Computed values

Compound & Symmetry & Case & Method & Acceptor energy level E$_A$ measured from the top of the valence band [eV] & Distance of the deepest charge transition level from the closer band edge [eV] & Defect PL peak position [eV] & Defect capture barrier E$_b$ (classical) [eV] \\
\hline
orthorhombic Cu$_3$PSe$_2$S$_2$ & #31 & B at the P position & r2SCAN, against HSE06's band edges & 0.09 & 0.35 & 1.19 & 9.39 \\